DFT results

SrYAlGa₃ in R3m by r2SCAN+D3(BJ) → volume per atom 20.5 Å3/atom